When the reaction Si(nPr)(OMe)3 → C6H15O3Si* + H* (by C-H scission; Si(nPr)(OMe)3 = trimethoxy(propyl)silane) on clean W(110) (1.13 nm² cell) is calculated with r²SCAN+rVV10, the Bader charge of the reacting W atom at the transition state is 0.19 e, the Bader charge of the reacting C atom at the transition state is 0.30 e and the Bader charge of the reacting H atom at the transition state is -0.18 e.